Relaxed structures from a DFT study of these cases:
- HfCl4 adsorbed on a full inhibitor layer of 1,2-ethanedithiol (bound by ethanedithiol → C2H5S2* + ½ H2; 6.1 per nm²) on bare Cu(111)
- the reaction [C2H4S2]H* + HfCl4 → [C2H4S2]HfCl3* + HCl at a full inhibitor layer of 1,2-ethanedithiol (bound by ethanedithiol → C2H5S2* + ½ H2; 6.1 per nm²) on bare Cu(111)
- HfCl4 adsorbed on a full inhibitor layer of 1,2-ethanedithiol (bound by ethanedithiol → C2H5S2* + ½ H2; 6.1 per nm²), less one molecule per cell, on bare Cu(111)
- the reaction [C2H4S2]H* + HfCl4 → [C2H4S2]HfCl3* + HCl at a full inhibitor layer of 1,2-ethanedithiol (bound by ethanedithiol → C2H5S2* + ½ H2; 6.1 per nm²), less one molecule per cell, on bare Cu(111)
- the reaction HfCl4 → HfCl3* + Cl* at a full inhibitor layer of 1,2-ethanedithiol (bound by ethanedithiol → C2H5S2* + ½ H2; 6.1 per nm²), less one molecule per cell, on bare Cu(111)

They can include metastable forms and reference structures, such as a clean host or a free molecule. Learned potentials proposed many of the starting structures, and made any amorphous part.

A slab (C18Cl4Cu108H45HfS18), relaxed in r2SCAN+rVV10 with the first 54 atoms held:
194
Lattice="13.0813 0 0 -6.5407 11.3288 0 0 0 30" pbc="T T F"
Cu 2.907 0 6
Cu 7.267 0 6
Cu 11.628 0 6
Cu 0.727 1.259 6
Cu 5.087 1.259 6
Cu 9.448 1.259 6
Cu -1.454 2.518 6
Cu 2.907 2.518 6
Cu 7.267 2.518 6
Cu 0.727 3.776 6
Cu 5.087 3.776 6
Cu 9.448 3.776 6
Cu -1.454 5.035 6
Cu 2.907 5.035 6
Cu 7.267 5.035 6
Cu -3.634 6.294 6
Cu 0.727 6.294 6
Cu 5.087 6.294 6
Cu -1.454 7.553 6
Cu 2.907 7.553 6
Cu 7.267 7.553 6
Cu -3.634 8.811 6
Cu 0.727 8.811 6
Cu 5.087 8.811 6
Cu -5.814 10.07 6
Cu -1.453 10.07 6
Cu 2.907 10.07 6
Cu 1.454 0 8.056
Cu 5.814 0 8.056
Cu 10.174 0 8.056
Cu -0.727 1.259 8.056
Cu 3.634 1.259 8.056
Cu 7.994 1.259 8.056
Cu 1.454 2.518 8.056
Cu 5.814 2.518 8.056
Cu 10.174 2.518 8.056
Cu -0.727 3.776 8.056
Cu 3.634 3.776 8.056
Cu 7.994 3.776 8.056
Cu -2.907 5.035 8.056
Cu 1.454 5.035 8.056
Cu 5.814 5.035 8.056
Cu -0.727 6.294 8.056
Cu 3.634 6.294 8.056
Cu 7.994 6.294 8.056
Cu -2.907 7.553 8.056
Cu 1.454 7.553 8.056
Cu 5.814 7.553 8.056
Cu -5.087 8.811 8.056
Cu -0.727 8.811 8.056
Cu 3.634 8.811 8.056
Cu -2.907 10.07 8.056
Cu 1.454 10.07 8.056
Cu 5.814 10.07 8.056
Cu 10.909 1.239 10.116
Cu 2.179 1.255 10.093
Cu 6.539 1.268 10.091
Cu 0.002 2.5 10.092
Cu 4.356 2.503 10.09
Cu 8.713 2.494 10.081
Cu 2.17 3.768 10.132
Cu 6.522 3.772 10.131
Cu 10.901 3.759 10.12
Cu 0.004 5.038 10.106
Cu 4.354 5.045 10.092
Cu 8.726 5.015 10.116
Cu -2.178 6.274 10.091
Cu 2.176 6.279 10.105
Cu 6.53 6.268 10.083
Cu -0.003 7.542 10.133
Cu 8.718 7.533 10.114
Cu 4.336 7.55 10.136
Cu -2.179 8.812 10.098
Cu 2.178 8.819 10.1
Cu 6.545 8.794 10.121
Cu -4.361 10.047 10.092
Cu 4.351 10.044 10.081
Cu -0.004 10.054 10.096
Cu -2.186 11.318 10.129
Cu 2.162 11.321 10.132
Cu 6.537 11.306 10.116
Cu 7.258 0.021 12.147
Cu 9.476 1.239 12.138
Cu 0.732 1.256 12.128
Cu 5.097 1.3 12.129
Cu 2.908 2.442 12.142
Cu 0.743 3.75 12.143
Cu 9.473 3.719 12.148
Cu 5.074 3.801 12.141
Cu -1.441 5.048 12.14
Cu 2.912 5.071 12.144
Cu 9.466 6.184 12.149
Cu -1.422 7.535 12.128
Cu 7.287 7.501 12.139
Cu -3.626 8.82 12.134
Cu 0.738 8.845 12.14
Cu -3.608 11.305 12.131
Cu 5.1 11.261 12.146
Cu 11.653 2.402 12.161
Cu 7.226 2.556 12.161
Cu 7.291 5.017 12.152
Cu 0.737 6.239 12.185
Cu 5.037 6.336 12.155
Cu 2.88 7.575 12.172
Cu 5.109 8.797 12.157
Cu -1.442 10.009 12.165
Cu 7.282 9.968 12.17
Cu 2.871 10.112 12.17
S 8.633 2.509 13.939
S -0.75 3.743 13.898
S 3.576 3.665 13.912
S 6.447 6.307 13.936
S -2.897 7.501 13.865
S -5.06 11.232 13.896
S -0.769 11.256 13.932
S 1.408 7.433 14.002
S 4.224 9.963 13.985
H 12.218 0.284 15.012
H 10.514 0.799 15.012
H 5.47 2.622 15.028
H 8.313 4.589 15.122
H 0.81 9.882 15.145
H 7.815 0.274 15.187
H 2.903 5.936 15.161
H 3.506 7.608 15.207
H 7.901 7.734 15.234
H 6.238 8.373 15.171
C 4.651 11.291 15.201
H 3.406 0.234 15.306
C 4.767 3.407 15.316
C 8.93 3.711 15.325
H 9.985 3.99 15.281
H 1.059 4.566 15.281
H -1.172 6.61 15.286
C 2.623 6.977 15.338
C 6.845 7.477 15.324
H -3.64 9.868 15.278
C 0.445 10.9 15.299
H 0.906 2.798 15.371
C 0.354 3.741 15.392
H 5.307 4.351 15.423
C -1.848 7.46 15.392
H -1.255 8.377 15.4
C -3.995 10.896 15.376
H 3.537 2.061 16.468
H -3.399 6.456 16.501
H 1.325 0.804 16.648
H 7.499 2.776 16.648
C 8.56 3.032 16.628
H -1.275 3.094 16.642
C 3.979 3.055 16.559
C -0.52 3.88 16.616
H -1.032 4.845 16.623
C 6.52 6.769 16.622
C -2.76 7.339 16.59
C 4.489 10.736 16.602
C -4.802 11.124 16.633
C -0.266 11.068 16.624
H 3.16 3.758 16.719
H 7.088 5.844 16.726
H 5.459 6.517 16.663
C 1.995 7.184 16.707
H -3.406 8.213 16.689
H -5.638 10.429 16.712
H -1.157 10.438 16.683
H 5.944 0.768 16.778
H 9.139 2.119 16.783
H 1.012 6.718 16.8
H 5.191 9.919 16.788
H 3.472 10.373 16.77
H 1.89 8.243 16.953
S 11.396 0.772 17.76
H 8.14 0.276 18.048
S 3.07 6.443 17.998
S 0.755 10.556 18.039
H 0.768 2.561 18.14
S 5.006 2.978 18.059
S 8.795 4.101 18.086
H 2.38 5.278 18.121
S -1.862 7.075 18.145
S 6.85 7.776 18.112
S -3.776 10.928 18.134
S 0.386 3.852 18.196
H 10.127 3.947 18.2
H 5.219 4.303 18.166
H -1.265 8.28 18.208
H 8.045 7.233 18.414
H -4.27 9.725 18.48
H 11.418 0.05 18.892
Cl 3.657 9.292 19.669
Cl 0.534 7.01 20.451
Hf 2.819 7.345 20.672
Cl 4.112 5.41 20.841
Cl 2.923 8.038 22.878

A slab (C18Cl4Cu108H45HfS18), relaxed in r2SCAN+rVV10 with the first 54 atoms held:
194
Lattice="13.0813 0 0 -6.5407 11.3288 0 0 0 30" pbc="T T F"
Cu 2.907 0 6
Cu 7.267 0 6
Cu 11.628 0 6
Cu 0.727 1.259 6
Cu 5.087 1.259 6
Cu 9.448 1.259 6
Cu -1.454 2.518 6
Cu 2.907 2.518 6
Cu 7.267 2.518 6
Cu 0.727 3.776 6
Cu 5.087 3.776 6
Cu 9.448 3.776 6
Cu -1.454 5.035 6
Cu 2.907 5.035 6
Cu 7.267 5.035 6
Cu -3.634 6.294 6
Cu 0.727 6.294 6
Cu 5.087 6.294 6
Cu -1.454 7.553 6
Cu 2.907 7.553 6
Cu 7.267 7.553 6
Cu -3.634 8.811 6
Cu 0.727 8.811 6
Cu 5.087 8.811 6
Cu -5.814 10.07 6
Cu -1.453 10.07 6
Cu 2.907 10.07 6
Cu 1.454 0 8.056
Cu 5.814 0 8.056
Cu 10.174 0 8.056
Cu -0.727 1.259 8.056
Cu 3.634 1.259 8.056
Cu 7.994 1.259 8.056
Cu 1.454 2.518 8.056
Cu 5.814 2.518 8.056
Cu 10.174 2.518 8.056
Cu -0.727 3.776 8.056
Cu 3.634 3.776 8.056
Cu 7.994 3.776 8.056
Cu -2.907 5.035 8.056
Cu 1.454 5.035 8.056
Cu 5.814 5.035 8.056
Cu -0.727 6.294 8.056
Cu 3.634 6.294 8.056
Cu 7.994 6.294 8.056
Cu -2.907 7.553 8.056
Cu 1.454 7.553 8.056
Cu 5.814 7.553 8.056
Cu -5.087 8.811 8.056
Cu -0.727 8.811 8.056
Cu 3.634 8.811 8.056
Cu -2.907 10.07 8.056
Cu 1.454 10.07 8.056
Cu 5.814 10.07 8.056
Cu 10.914 1.246 10.122
Cu 2.181 1.257 10.093
Cu 6.535 1.269 10.085
Cu 0.006 2.49 10.094
Cu 4.356 2.501 10.082
Cu 8.716 2.49 10.075
Cu 2.168 3.767 10.127
Cu 6.526 3.772 10.118
Cu 10.902 3.76 10.117
Cu 0.004 5.039 10.102
Cu 4.355 5.05 10.085
Cu 8.728 5.013 10.113
Cu -2.173 6.268 10.097
Cu 2.176 6.28 10.095
Cu 6.531 6.271 10.08
Cu -0.009 7.543 10.141
Cu 8.718 7.529 10.108
Cu 4.339 7.552 10.132
Cu -2.175 8.805 10.093
Cu 2.175 8.823 10.096
Cu 6.548 8.796 10.121
Cu -4.359 10.045 10.082
Cu 4.353 10.047 10.078
Cu -0.004 10.051 10.092
Cu -2.192 11.313 10.13
Cu 2.167 11.326 10.124
Cu 6.538 11.309 10.112
Cu 7.258 0.026 12.117
Cu 9.483 1.249 12.146
Cu 5.084 1.279 12.127
Cu 2.91 2.456 12.145
Cu 7.227 2.557 12.147
Cu 9.463 3.71 12.136
Cu 0.724 3.751 12.134
Cu 5.074 3.799 12.105
Cu 7.282 5.024 12.143
Cu 2.912 5.055 12.134
Cu 9.467 6.172 12.139
Cu 7.285 7.497 12.14
Cu 2.88 7.574 12.147
Cu -3.622 8.823 12.116
Cu -3.643 11.299 12.131
Cu 5.107 11.272 12.139
Cu 0.749 1.261 12.151
Cu 11.669 2.426 12.167
Cu -1.426 5.039 12.159
Cu 0.742 6.239 12.175
Cu 5.04 6.34 12.161
Cu -1.445 7.529 12.15
Cu 0.73 8.839 12.151
Cu 5.114 8.804 12.151
Cu -1.454 10.006 12.163
Cu 7.306 9.976 12.157
Cu 2.871 10.11 12.156
S 3.668 3.607 13.931
S -3.01 7.47 13.87
S -0.684 11.171 13.936
S 8.591 2.502 13.957
S -0.901 3.767 13.969
S 6.412 6.303 13.966
S 1.413 7.426 14.002
S 4.226 10.07 13.967
S -5.302 11.324 13.962
H 5.99 3.447 14.691
H 11.714 0.834 14.814
H 1.179 4.649 14.845
H 9.607 4.557 14.811
H 7.421 8.364 14.838
H 1.593 10.973 14.791
H 3.192 1.088 14.859
H 3.689 7.492 14.866
H 1.015 2.908 15.14
C 5.03 3.188 15.137
H -0.967 6.995 15.094
H -3.277 10.658 15.086
C 11.045 0.082 15.235
C 2.626 0.209 15.165
C 8.899 3.838 15.225
C 0.497 3.869 15.179
H 2.876 5.959 15.237
C 2.765 7.045 15.232
C 0.614 10.739 15.208
H 4.99 2.11 15.289
C 6.74 7.619 15.252
H 10.067 0.533 15.411
H 7.937 4.326 15.384
C -1.991 7.213 15.397
H 5.775 8.089 15.449
H 0.551 9.66 15.361
H -1.651 9.308 15.723
H -2.419 6.346 15.906
H 4.837 5.028 16.21
H 6.922 1.272 16.253
H 10.37 2.684 16.291
H 8.288 6.518 16.274
C -2.065 8.452 16.258
H 6.029 10.309 16.277
C 4.768 3.957 16.404
C 6.871 0.202 16.461
C 9.428 3.196 16.485
C 7.316 6.967 16.488
H -3.088 8.704 16.543
C 5.081 10.804 16.49
C 2.045 0.371 16.551
H 1.4 1.249 16.605
C -0.058 4.164 16.555
H -0.48 5.167 16.604
C 2.395 7.582 16.6
H 2.402 8.674 16.623
H -0.809 3.424 16.83
H 3.775 3.739 16.798
H -5.059 10.811 16.839
H 8.722 2.472 16.893
H 6.665 6.181 16.874
H 1.42 7.232 16.943
H 4.403 10.075 16.94
H -0.659 11.316 16.866
S 3.408 0.587 17.749
S 12.004 0.752 17.734
S 5.985 3.614 17.711
S -1.047 8.263 17.749
S 1.299 4.033 17.78
S 9.798 4.411 17.795
S 3.649 7.038 17.821
S 7.637 8.159 17.829
S 1.562 11.23 17.771
H 3.208 5.759 17.877
H 5.472 2.423 18.075
H 10.749 0.898 18.195
H 8.527 4.602 18.191
H 6.353 8.378 18.169
H 0.979 10.139 18.301
H -1.882 7.461 18.431
H 2.64 0.982 18.779
H 0.649 4.618 18.801
Cl 3.965 9.702 19.892
Cl 0.967 7.095 20.155
Cl 4.719 5.838 20.604
Hf 3.206 7.607 20.585
Cl 3.06 8.004 22.861

A slab (C18Cu108H45S18), relaxed in r2SCAN+rVV10 with the first 54 atoms held:
189
Lattice="13.0813 0 0 -6.5407 11.3288 0 0 0 25" pbc="T T F"
Cu 2.907 0 6
Cu 7.267 0 6
Cu 11.628 0 6
Cu 0.727 1.259 6
Cu 5.087 1.259 6
Cu 9.448 1.259 6
Cu -1.454 2.518 6
Cu 2.907 2.518 6
Cu 7.267 2.518 6
Cu 0.727 3.776 6
Cu 5.087 3.776 6
Cu 9.448 3.776 6
Cu -1.454 5.035 6
Cu 2.907 5.035 6
Cu 7.267 5.035 6
Cu -3.634 6.294 6
Cu 0.727 6.294 6
Cu 5.087 6.294 6
Cu -1.454 7.553 6
Cu 2.907 7.553 6
Cu 7.267 7.553 6
Cu -3.634 8.811 6
Cu 0.727 8.811 6
Cu 5.087 8.811 6
Cu -5.814 10.07 6
Cu -1.453 10.07 6
Cu 2.907 10.07 6
Cu 1.454 0 8.056
Cu 5.814 0 8.056
Cu 10.174 0 8.056
Cu -0.727 1.259 8.056
Cu 3.634 1.259 8.056
Cu 7.994 1.259 8.056
Cu 1.454 2.518 8.056
Cu 5.814 2.518 8.056
Cu 10.174 2.518 8.056
Cu -0.727 3.776 8.056
Cu 3.634 3.776 8.056
Cu 7.994 3.776 8.056
Cu -2.907 5.035 8.056
Cu 1.454 5.035 8.056
Cu 5.814 5.035 8.056
Cu -0.727 6.294 8.056
Cu 3.634 6.294 8.056
Cu 7.994 6.294 8.056
Cu -2.907 7.553 8.056
Cu 1.454 7.553 8.056
Cu 5.814 7.553 8.056
Cu -5.087 8.811 8.056
Cu -0.727 8.811 8.056
Cu 3.634 8.811 8.056
Cu -2.907 10.07 8.056
Cu 1.454 10.07 8.056
Cu 5.814 10.07 8.056
Cu 10.908 1.238 10.114
Cu 2.182 1.256 10.094
Cu 6.537 1.268 10.09
Cu 0.003 2.496 10.091
Cu 4.355 2.504 10.09
Cu 8.713 2.492 10.08
Cu 2.17 3.768 10.132
Cu 6.522 3.772 10.129
Cu 10.901 3.756 10.116
Cu 0.002 5.033 10.099
Cu 4.355 5.045 10.092
Cu 8.729 5.017 10.116
Cu -2.177 6.269 10.094
Cu 2.176 6.278 10.094
Cu 6.531 6.267 10.08
Cu -0.007 7.542 10.128
Cu 4.34 7.547 10.13
Cu 8.72 7.531 10.112
Cu -2.177 8.809 10.092
Cu 2.177 8.82 10.091
Cu 6.546 8.791 10.112
Cu -4.359 10.049 10.087
Cu 4.352 10.044 10.082
Cu -0.004 10.055 10.092
Cu -2.189 11.319 10.129
Cu 2.161 11.323 10.129
Cu 6.538 11.308 10.115
Cu 7.249 0.024 12.144
Cu 9.474 1.238 12.141
Cu 0.738 1.263 12.132
Cu 5.09 1.304 12.13
Cu 2.908 2.451 12.15
Cu 9.474 3.722 12.139
Cu 0.738 3.75 12.14
Cu 5.073 3.803 12.141
Cu -1.439 5.037 12.144
Cu 7.294 5.017 12.144
Cu 2.91 5.072 12.14
Cu -1.433 7.529 12.131
Cu 7.293 7.496 12.136
Cu 2.89 7.575 12.146
Cu -3.621 8.817 12.123
Cu 0.733 8.849 12.133
Cu 5.11 8.79 12.144
Cu 7.289 9.957 12.149
Cu -3.619 11.303 12.133
Cu 5.109 11.267 12.146
Cu 11.653 2.405 12.152
Cu 7.225 2.557 12.156
Cu 0.732 6.23 12.157
Cu 9.472 6.188 12.159
Cu 5.044 6.332 12.161
Cu -1.449 10.003 12.15
Cu 2.861 10.109 12.16
S 8.636 2.53 13.933
S -0.755 3.729 13.907
S 3.592 3.679 13.924
S 6.457 6.318 13.941
S -2.91 7.502 13.89
S 1.399 7.46 13.934
S 4.257 10.06 13.946
S -5.117 11.259 13.886
S -0.808 11.262 13.914
H 10.548 0.835 15.111
H 5.339 2.489 15.115
H 8.369 4.613 15.127
H 6.171 8.405 15.129
H 0.916 10.078 15.129
H 2.924 6.084 15.213
H 3.456 7.785 15.174
H 7.855 7.825 15.213
H 12.203 0.192 15.254
H 7.619 0.516 15.303
H 3.263 0.626 15.288
H 1.052 2.924 15.291
C 4.792 3.412 15.319
C 8.971 3.722 15.318
H 10.031 3.979 15.263
H 5.484 4.258 15.298
H 0.966 4.696 15.299
H -1.266 6.405 15.271
C 2.6 7.122 15.319
C 6.806 7.534 15.304
H -1.085 8.168 15.33
H -3.496 10.196 15.317
C 0.376 11.008 15.323
C 4.602 11.27 15.315
C 0.379 3.779 15.378
C -1.806 7.349 15.372
C -4.015 11.156 15.373
H 1.092 0.887 16.574
H 3.349 2.477 16.623
H 7.541 2.794 16.643
C 8.605 3.044 16.621
C 4.006 3.349 16.611
C -0.458 3.739 16.638
H -3.404 6.579 16.595
C 6.503 6.857 16.625
C -2.673 7.392 16.61
C 1.901 7.389 16.636
H -1.124 10.126 16.602
C 4.231 10.625 16.635
C -0.419 10.961 16.612
C -4.874 11.286 16.612
H -1.048 2.821 16.703
H 3.377 4.231 16.739
H -1.146 4.588 16.667
H 5.446 6.585 16.683
H -3.225 8.334 16.664
H 1.582 8.432 16.692
H 3.165 10.391 16.668
H -5.583 10.459 16.698
H 5.535 0.539 16.763
H 9.175 2.125 16.768
H 7.103 5.955 16.757
H 1.016 6.764 16.767
H 4.787 9.702 16.809
S 11.039 0.41 18.054
S 5.057 3.146 18.085
S 8.862 4.113 18.077
H 5.577 4.388 18.078
S 2.999 7.141 18.071
S 6.778 7.942 18.066
H -1.024 8.25 18.139
S 0.639 10.718 18.08
S 2.635 0.063 18.155
H 12.356 0.18 18.21
H 1.086 2.707 18.16
S 0.521 3.929 18.165
H 10.177 3.875 18.234
S -1.76 7.122 18.164
H 8.092 7.69 18.209
H 7.401 0.691 18.336
H 2.698 5.843 18.266
H -3.669 10.075 18.299

A slab (C18Cl4Cu108H45HfS18), relaxed in r2SCAN+rVV10 with the first 54 atoms held:
194
Lattice="13.0813 0 0 -6.5407 11.3288 0 0 0 30" pbc="T T F"
Cu 2.907 0 6
Cu 7.267 0 6
Cu 11.628 0 6
Cu 0.727 1.259 6
Cu 5.087 1.259 6
Cu 9.448 1.259 6
Cu -1.454 2.518 6
Cu 2.907 2.518 6
Cu 7.267 2.518 6
Cu 0.727 3.776 6
Cu 5.087 3.776 6
Cu 9.448 3.776 6
Cu -1.454 5.035 6
Cu 2.907 5.035 6
Cu 7.267 5.035 6
Cu -3.634 6.294 6
Cu 0.727 6.294 6
Cu 5.087 6.294 6
Cu -1.454 7.553 6
Cu 2.907 7.553 6
Cu 7.267 7.553 6
Cu -3.634 8.811 6
Cu 0.727 8.811 6
Cu 5.087 8.811 6
Cu -5.814 10.07 6
Cu -1.453 10.07 6
Cu 2.907 10.07 6
Cu 1.454 0 8.056
Cu 5.814 0 8.056
Cu 10.174 0 8.056
Cu -0.727 1.259 8.056
Cu 3.634 1.259 8.056
Cu 7.994 1.259 8.056
Cu 1.454 2.518 8.056
Cu 5.814 2.518 8.056
Cu 10.174 2.518 8.056
Cu -0.727 3.776 8.056
Cu 3.634 3.776 8.056
Cu 7.994 3.776 8.056
Cu -2.907 5.035 8.056
Cu 1.454 5.035 8.056
Cu 5.814 5.035 8.056
Cu -0.727 6.294 8.056
Cu 3.634 6.294 8.056
Cu 7.994 6.294 8.056
Cu -2.907 7.553 8.056
Cu 1.454 7.553 8.056
Cu 5.814 7.553 8.056
Cu -5.087 8.811 8.056
Cu -0.727 8.811 8.056
Cu 3.634 8.811 8.056
Cu -2.907 10.07 8.056
Cu 1.454 10.07 8.056
Cu 5.814 10.07 8.056
Cu 8.703 0.001 10.123
Cu 2.178 1.247 10.113
Cu 6.538 1.267 10.099
Cu 10.919 1.256 10.126
Cu 0.008 2.502 10.11
Cu 4.353 2.494 10.093
Cu 8.722 2.503 10.084
Cu -2.172 3.777 10.132
Cu 2.173 3.768 10.131
Cu 6.517 3.761 10.112
Cu -0.02 5.027 10.106
Cu 4.366 5.045 10.095
Cu 8.739 5.016 10.105
Cu -2.179 6.253 10.097
Cu 2.201 6.278 10.075
Cu 6.524 6.271 10.089
Cu -0.018 7.534 10.096
Cu 8.696 7.521 10.085
Cu -2.168 8.787 10.1
Cu 2.184 8.811 10.108
Cu 6.533 8.792 10.125
Cu -4.366 10.05 10.075
Cu -0.006 10.065 10.076
Cu 4.355 10.05 10.085
Cu -2.192 11.312 10.136
Cu 6.54 11.312 10.128
Cu 4.342 7.549 10.172
Cu 0.81 6.282 12.036
Cu 7.243 0 12.146
Cu 5.088 1.276 12.145
Cu 9.482 1.251 12.129
Cu 2.916 2.434 12.147
Cu 0.759 3.789 12.128
Cu 5.078 3.786 12.133
Cu 9.465 3.758 12.133
Cu 7.275 5.006 12.1
Cu 2.942 5.074 12.137
Cu 9.421 6.256 12.11
Cu -1.437 7.477 12.146
Cu -3.628 8.759 12.055
Cu 0.708 8.814 12.083
Cu 2.842 10.114 12.149
Cu 0.73 1.257 12.18
Cu 7.218 2.545 12.158
Cu 11.65 2.473 12.163
Cu 5.066 6.326 12.21
Cu 7.278 7.522 12.165
Cu 2.886 7.578 12.233
Cu 5.097 8.818 12.191
Cu -1.469 9.958 12.161
Cu 7.298 9.967 12.151
Cu -3.618 11.264 12.158
Cu 5.097 11.28 12.153
S 8.643 2.543 13.909
S 3.591 3.662 13.927
S -0.645 3.754 13.881
S -0.801 11.199 13.921
S -5.066 11.29 13.945
S 6.496 6.424 13.997
S -2.527 6.619 13.999
S 4.148 10.009 13.986
Cu -0.398 6.028 14.057
S 1.45 7.314 14.192
H -3.684 8.608 14.766
H 10.789 0.937 14.881
H 5.263 2.386 15.145
H 5.647 4.132 15.126
H 3.357 6.158 15.149
H 12.291 0.019 15.172
H 8.227 4.558 15.177
C -2.906 7.964 15.189
H 5.587 8.324 15.19
H 0.86 9.956 15.174
C 4.661 11.311 15.215
H 7.666 0.387 15.275
H 2.94 1.286 15.306
H 1.234 3.152 15.265
C 4.856 3.392 15.271
H -1.993 8.549 15.317
C 0.378 10.921 15.339
C 2.537 0.281 15.44
C 0.151 3.105 15.404
C 8.861 3.687 15.353
H 9.905 4.006 15.351
C 6.395 7.626 15.413
H 7.329 8.189 15.443
H -3.174 10.902 15.412
H -0.163 2.072 15.535
C 2.45 6.578 15.585
H 1.842 5.77 15.989
H -0.258 5.048 16.261
H 8.796 6.778 16.351
H 3.696 8.136 16.434
C -0.327 3.992 16.535
C -3.334 7.291 16.478
H 7.435 2.618 16.567
C 8.48 2.936 16.608
C 4.129 3.568 16.586
H 3.656 4.55 16.619
H 5.201 6.327 16.629
C 2.757 7.626 16.643
H 3.077 10.84 16.619
C 4.164 10.932 16.594
C -0.403 10.962 16.636
C 1.713 0.144 16.703
H 0.831 0.783 16.669
H 9.097 2.045 16.735
H 3.346 2.813 16.684
C 6.153 6.859 16.694
H 1.979 8.387 16.705
H -1.133 10.151 16.676
H 5.596 0.575 16.754
H -1.37 3.78 16.781
H -2.596 6.553 16.781
H -5.178 10.446 16.842
H 6.927 6.109 16.874
H 4.593 9.989 16.934
Cl -0.267 7.252 17.467
H 1.811 3.89 17.621
S -3.455 8.509 17.834
S 11.139 0.858 17.852
H 5.894 4.406 17.958
S 5.116 3.317 18.091
S 0.564 3.765 18.107
S 8.583 3.955 18.111
S 0.643 10.705 18.106
H 7.662 0.632 18.188
S 2.586 0.702 18.2
H 9.923 4.032 18.184
S 6.038 7.942 18.158
H 7.369 8.21 18.217
H -3.001 11.081 18.196
H 12.267 0.275 18.294
H 3.616 5.938 18.261
S 2.837 7.03 18.372
H -2.821 7.784 18.771
Hf 0.454 6.224 19.537
Cl -1.663 5.349 20.099
Cl 2.027 4.942 20.75
Cl 0.432 8.149 20.826
